Calculations on a surface Ir atom (bonded to 9 Ir, and to 2 C of the adsorbate; 0.2 Å above the adsorbate-free surface's top heavy atom) beside intact adsorbed hexafluoroacetylacetone (enol) on pristine Ir(111) (adsorbate coverage of 0.98 per nm²) with PBEsol ΔSCF on r2SCAN+rVV10 geometries (remark: its lab check passed, but had no case like this) yield a core-level Ir 4f7/2 binding energy (from the Fermi level, calibrated to one measured line) of 60.72 eV and a core-level Ir 4f7/2 binding-energy shift (relative to the substrate's own line) of -0.09 eV.